Simulation summary

r2SCAN with half a core hole predicts that an O atom (neighbours Ga at 1.83 Å (which has 4 O), Zn at 1.92 Å (3 O), Zn at 1.92 Å (4 O); 2.86 Å from the defect) at an O vacancy (charge 0; the missing O was bonded to 1 Ga and 2 Zn; nearest metals Ga at 1.5 Å, Zn at 1.6 Å, Zn at 1.7 Å, Zn at 3.5 Å and Zn at 3.6 Å) in amorphous Ga-Zn oxide (Ga:Zn = 1:1) (1 eV broadening, energy scale calibrated to ZnO's measured peak) (remark: such values missed their lab check; a learned potential made the glass) has an oxygen K-edge photoabsorption onset (defined by σ reaching 0.25 Mb) of 531.75 eV, a center of gravity of the O K-edge absorption from 528 to 548 eV of 539.10 eV, a location of the 1st of 4 maxima in the O K-edge absorption cross-section of 534.9 eV, an E$_{peak}$ (O K-edge XAS, 2nd of 4 peaks) of 536.8 eV, an energy position of peak 3 of 4 in the O K-edge absorption spectrum of 541.1 eV and an O K-edge NEXAFS peak position (4th of 4) of 544.6 eV.

r2SCAN with half a core hole gives an O atom (neighbours Ga at 1.85 Å (which has 4 O), Ga at 1.86 Å (5 O), Ga at 1.92 Å (5 O)) in amorphous GaZnO_x (Ga/Zn = 5/1) (defect-free, melt-quenched sample 5, broadened by 1 eV, energy scale aligned to the experimental peak of ZnO) (remark: such values missed their lab check; a learned potential made the glass) an oxygen K-edge photoabsorption onset (defined by σ reaching 0.25 Mb) of 532.81 eV, a center of gravity of the O K-edge absorption from 528 to 548 eV of 539.87 eV, a location of the 1st of 3 maxima in the O K-edge absorption cross-section of 535.4 eV, an E$_{peak}$ (O K-edge XAS, 2nd of 3 peaks) of 539.0 eV and an energy position of peak 3 of 3 in the O K-edge absorption spectrum of 542.4 eV.